Computed values

Compound  Symmetry  System  Theory  Remark  Result
low-density amorphous structure of InGaZnO<sub>4</sub> at 5.53 grams per cubic centimetre  -  O atom (bonded to 3 In; 2.70 Å from the defect) at an O vacancy (charge +2; the missing O was bonded to 2 In and 1 Ga; nearest metals In at 2.5 Å, Ga at 3.0 Å, In at 3.0 Å, Zn at 3.1 Å and In at 3.3 Å)  LAK on r2SCAN geometries  such values missed their lab check; a learned potential made the glass  ¹⁷O quadrupolar coupling constant C_Q 5.65 MHz
a-Al<sub>2</sub>O<sub>3</sub> slab with 7.2 surface OH per nm²  -  reaction [C2H3O2]* + Mo(MeCp)(CO)2(NO) → [C2H3O2]Mo(MeCp)(CO)(NO)* + CO (Mo(MeCp)(CO)2(NO) = dicarbonyl(methylcyclopentadienyl)(nitrosyl)molybdenum) at a full inhibitor layer of acetic acid (bound by AcOH + OH* → C2H3O2* + H2O; 5.4 per nm²), 1.11 nm² supercell  optB88-vdW//r2SCAN+rVV10  not checked against measurements; from a constrained structure, not a true saddle; one patch of a glass that a learned potential made; the reference layer relaxed to a lower form; the slab has a lower form  apparent activation energy relative to the separated reactants 0.77 eV; reaction barrier from the adsorbed state 1.61 eV
H-decorated O vacancy near the interface of amorphous SiO<sub>2</sub> on amorphous InGaZnO<sub>4</sub>  -  within non-crystalline InGaZnO<sub>4</sub>, 0.8 Å from interface no. 1  HSE06 hybrid DFT  one site in one model; a lower structure may be missing; the passivant doesn't stay bonded at the defect; binding against interstitial H probably comes from the glass's unlike sites, not an attraction; includes a wider rearrangement of the stack; not checked against measurements  H dissociation energy to interstitial H 4.1 Å into a-SiO<sub>2</sub>, E<sub>F</sub> at mid-gap of a-InGaZnO<sub>4</sub> 1.12 eV
Ta adatom on a free-standing GaSe monolayer containing a single top-layer Se vacancy  -  landing site when arriving from above  r2SCAN+rVV10  the atom pulls one of the sheet's from its place  Ta Bader charge 0.87 e; Hirshfeld spin moment of Ta 0.90 μ_B; net magnetic moment (spin) 1 μ_B; shortest Ta–Ga distance d<sub>min</sub> 2.53 angstrom; shortest Ta–Se distance d<sub>min</sub> 2.70 angstrom
dried amorphous SiO<sub>2</sub> surface with strained, exposed Si and a free OH density of 1.4 nm⁻²  -  C atom (in CH3O; bonded to 3 H and O) of reacted Hf(OMe)4 (split into C3H9HfO3 (on O and Si) and CH3O (on Si)), θ = 0.69 nm⁻²  r2SCAN ΔSCF on r2SCAN+rVV10 geometries  not checked against measurements; one small patch, and a learned potential made the glass; the surface is metastable, as it has a lower form; other products may be lower  C 1s ΔBE vs. C bonded to 3 H and O in Hf(OMe)4 gas -0.09 eV; initial-state part of the C 1s shift (relative to C bonded to 3 H and O in gaseous Hf(OMe)4) 0.65 eV; final-state (screening) part of the C 1s shift (relative to C bonded to 3 H and O in gaseous Hf(OMe)4) -0.74 eV
surface step CH<sub>3</sub>C(CH<sub>2</sub>)N* + O* → CH<sub>3</sub>C(CH)N* + OH* on the (0001) face of cobalt  -  -  r2SCAN+rVV10//rev-vdW-DF2  the same calculation in rev-vdW-DF2 missed its lab check  ΔE‡ from the separately adsorbed reactants 1.07 eV
amorphous organosilicate dielectric (SiCOH) averaging 0.67 methyl groups per silicon atom (simulated as Si<sub>27</sub>C<sub>18</sub>O<sub>45</sub>H<sub>54</sub>)  -  reaction Si-CH3 + H2S → Si-SH + CH4 of one molecule with one Si-CH3 bond, representative scissile bond of 1.83 Å, attacked Si center bearing 3 O and 1 C, departing C bearing 3 H and 1 Si, angled 109°, 110° and 113° from that bond  transition-state theory on r2SCAN+rVV10  not checked against measurements; the glass is a bond-switching model; other bonds change too; no tunnelling or back reaction  log₁₀(k<sub>0</sub>/s⁻¹) at 25 °C, with the zero-point term absorbed into the prefactor k<sub>0</sub> 12.2; log10(k/s⁻¹) at 400 °C, with the molecule already next to the bond -7.8; decadic logarithm of the rate in s⁻¹, normalised per bond, with the dissolved molecules in equilibrium with 1 bar of gas at 400 °C -11.8; log₁₀(k<sub>0</sub>/s⁻¹) at 400 °C, with the zero-point term absorbed into the prefactor k<sub>0</sub> 11.6; log10(k/s⁻¹) at 900 °C, with the molecule already next to the bond 0.3; decadic logarithm of the rate in s⁻¹, normalised per bond, with the dissolved molecules in equilibrium with 1 bar of gas at 900 °C -4.6
TiAl3  I4/mmm  interstitial O, another low site, O next to 3 Al and 1 Ti, 1.61 Å from the nearest ideal Al site  r2SCAN meta-GGA  -  closest O-Al contact 1.80 angstrom; closest O-Ti contact 1.99 angstrom
the gas-phase reaction SiF3CH3 → CH3F + SiF2  -  -  rev-vdW-DF2//PBE0-D3(BJ)  the same calculation in ωB97M-V missed its lab check on main-group barriers  enthalpy of activation at 298 K for a single step 450.0 kJ mol⁻¹
wurtzite AlN co-doped with Mg (16.7% of cation sites) and Ti (16.7% of cation sites)  -  (0001) epitaxial film, -3% biaxial strain, alloy modeled by one Al<sub>32</sub>Mg<sub>8</sub>Ti<sub>8</sub>N<sub>48</sub> SQS  DFT-LDA  not checked against measurements  longitudinal acoustic velocity along c (open circuit) 10.01 km s⁻¹
bixbyite diindium trioxide  -  Si-for-In substitution neighboring interstitial O (Si<sub>In</sub>–O<sub>i</sub>), defect charge +1, In site with CN = 6, host d(In–O) = 2.13–2.23 Å  r2SCAN meta-GGA  -  Bader charge of one O atom 3.9 Å from the defect center -1.28 e
a-Al<sub>2</sub>O<sub>3</sub>/a-SiO<sub>2</sub> stack  -  O atom (bonded to 3 Al at 1.74 to 1.92 Å; 1.0 Å into the amorphous Al2O3 from the interface) in a stack  PBEsol ΔSCF on HSE06 geometries  atoms' shifts narrowly missed their lab check; one small model of the interface  O 1s core-level shift with respect to the mean binding energy in the a-Al<sub>2</sub>O<sub>3</sub> interior -0.19 eV; initial-state contribution to the O 1s core-level shift relative to the mean line inside the amorphous Al<sub>2</sub>O<sub>3</sub> -0.14 eV; screening contribution to the O 1s binding energy shift relative to the average in the amorphous Al<sub>2</sub>O<sub>3</sub> interior -0.05 eV
polar α-In<sub>2</sub>Se<sub>3</sub>-type monolayer Ga<sub>2</sub>S<sub>3</sub> covered with a monolayer of PtS<sub>2</sub>  -  (1×1) on (1×1), polar sheet strained to be commensurate, its out-of-plane polarisation away from the PtS<sub>2</sub> stacked on its six-fold coordinated side  r2SCAN+rVV10  not checked against measurements  interlayer BE 17.98 meV Å⁻²; interlayer spacing d (between the facing atomic planes) 3.030 angstrom; out-of-plane electrostatic potential difference Δφ, vacuum above minus below -1.777 V; polar-layer-to-PtS<sub>2</sub> electron transfer per unit area 4.05 ×10¹² cm⁻²
diamond cubic elemental silicon  Fd-3m  C at an interstitial site neighboring H at an interstitial site (C<sub>i</sub>–H<sub>i</sub>), charge 0, spin 1/2, about C1 symmetry, nucleus: Si with 1 C at 1.84 Å and 2 Si at 2.28 Å, with the most spin  DD-PBE0 on HSE06 geometries  -  N↑ − N↓ in the atom's Voronoi cell 0.381 electrons
amorphous HfO2 with 6.7 OH per nm²  -  surface Hf atom (bonded to 6 O, and to 2 O of the adsorbate; 3.1 Å below the adsorbate-free surface's top heavy atom) beside reacted CF3COOH (split into C2F3O2 (on Hf) and H (on O)), coverage 0.84 per nm²  r2SCAN ΔSCF on r2SCAN+rVV10 geometries  its lab check passed, but had no case like this; one small patch, and a learned potential made the glass; its calibration, in a metal, may not carry over; other products may be lower; less sure for a transition metal in a compound  Hf 4f7/2 core ionization energy (relative to the vacuum level of the surface with no adsorbate, calibrated using one experimental peak) 21.01 eV
the gas-phase dissociative electron attachment e⁻ + Si(OH)(OEt)3 → Si(OH)(OEt)2 + OEt⁻  -  -  PBE0-D3(BJ)//ωB97X-D3(BJ)  not checked against measurements  thermodynamic threshold (T = 0 K) 3.54 eV
cubic molybdenum  Im-3m  free-standing 1.34 nm thick (110) film, thickness of 6 atomic planes  r2SCAN meta-GGA  not checked against measurements  formation energy per atom relative to the parent bulk crystal at 0 K 0.444 eV atom⁻¹; energy relative to bulk, normalised to the nominal surface area (T = 0 K) 3.03 J/m2
Sc substituting for Al at the coincidence interface of Al<sub>3</sub>Sc(111) with Ti-terminated TiN(111)  -  0.87 nm² per antisite atom, 1:4 surface unit cells, rotation angle 0°, misfit strains of -3.4% and -3.4% taken up by TiN  DFT (PBEsol)  the same calculation in r2SCAN missed its lab check; an idealized interface, with no sites tried inside the TiN; the conductor would break within itself first  negative of the Rice–Wang embrittling potency for an antisite atom on the Al<sub>3</sub>Sc fracture surface -0.41 eV
tausonite (strontium titanium trioxide)  -  Zn-for-Ti substitution (Zn<sub>Ti</sub>)  HSE06 hybrid DFT  a charge may not be stable; the host's gap is unsure  double donor level (+2/+1) above E<sub>v</sub> 0.24 eV; double donor level (+2/+1) below E<sub>c</sub> 3.09 eV
amorphous WO3 with 4.1 OH per nm² (a model of tungsten's native oxide)  -  Hf(NO3)4 adsorbed, 1.46 nm² cell  optB88-vdW//r2SCAN+rVV10  not checked against measurements; one patch of a glass that a learned potential made  E<sub>ads</sub> of the molecule (negative = bound) -1.53 eV
gaseous PH2(OH)  -  name: hydroxyphosphine  B2GP-PLYP-D3(BJ)//ωB97X-D3(BJ)  not checked against measurements  IE_v 9.90 eV; IP_ad 9.05 eV
an adatom of F on free-standing monolayer 1T-ZrSe2  -  -  HSE06 hybrid DFT  depends on the cell's size; not checked against measurements  defect formation energy in the neutral charge state, with the chemical potential set by F<sub>2</sub> gas -1.91 eV
Al-substituted (112)[1-10] STGB (Mo site) of C11b MoSi<sub>2</sub>  -  boundary loaded with 1.22 solute atoms per nm²  PBEsol + Landauer transport  the same calculation in r2SCAN missed its lab check on pure metals' clean boundaries; may not be converged; sensitive to the cell, as the crystal has few channels  excess specific resistance relative to the clean boundary -4.7 fΩ m²; RA 8.96 fΩ m²; mean reflection coefficient for electrons 56.4 %; Landauer conductance per unit cross-sectional area 0.06293 ×10¹⁵ S/m²
Mo_5 on ML 1T-HfS<sub>2</sub>  -  most favorable stacked or standing-up configuration  r2SCAN+rVV10  -  smallest Mo-Mo separation within the cluster 2.20 angstrom; shortest bond length to surface S 2.33 angstrom; net atomic charge summed over the cluster, Bader method 1.83 e; Hirshfeld net spin population N↑ − N↓ of the cluster 0.0 μ_B; cluster–support adhesion energy, E<sub>adh</sub> (gas-phase cluster fixed in the adsorbed geometry as reference, positive for binding) 7.68 eV